{"compound": "SrCO3", "space_group": "P21/m, #11", "system": "(010)-oriented surface, 10.1 Å thin film", "method": "SevenNet-l3i5 (machine-learned potential)", "surface energy σ [J m-2]": 0.66}
{"compound": "ZnMn3O7", "space_group": "R-3, #148", "system": "Ag at the Zn position, on 1 of 4 sublattice sites", "method": "r2SCAN+rVV10", "remark": "not the ground state", "calculated largest spacing between adjacent energy levels near the Fermi level [eV]": 1.446, "calculated ε(lowest unoccupied) − ε(highest occupied) [eV]": 0.000}
{"compound": "MgZn4S4Se", "space_group": "Imm2, #44", "system": "Al at the Mg position, on 1 of 5 sublattice sites", "method": "r2SCAN meta-GGA", "a [Å]": 3.903, "unit-cell parameter b [Å]": 3.901, "cell length c [Å]": 27.39, "average distance from the dopant site to its 4 nearest neighbors [Å]": 2.285, "ΔV/V (per-atom volumes) [%]": 0.338}
{"compound": "Ag3Hg", "space_group": "Pm-3m", "system": "Sn substituting for Hg, 1 in 8", "method": "HSE03", "density of states within about 0.4 eV of the Fermi energy [states/eV per atom]": 0.236}
{"compound": "Mg4Cd6Se3STe6", "space_group": "C2, #5", "method": "HSE06 hybrid DFT", "formation energy referenced to the I-4m2 phases of Mg2Cd3Se2Te3 and Mg2Cd3S2Te3 [meV atom⁻¹]": 0.482}
{"compound": "BaCoSi2", "space_group": "Pmmn, #59", "system": "(100)-oriented surface, 9.7 Å thin film", "method": "vdW-DF3-opt1", "remark": "doubtful: it includes the strain energy of another functional's geometry", "surface energy σ [J m-2]": 1.28}
{"compound": "HgZn2S3", "space_group": "Cmc21, #36", "method": "PET-OMAD-S (machine-learned potential)", "cell volume per atom [Å^3/atom]": 21.0}
{"compound": "V4Pd5", "space_group": "I4/mmm, #139", "system": "(001)-oriented surface, 5.5 Å thin film", "method": "r2SCAN meta-GGA", "surface energy σ [J m-2]": 2.00}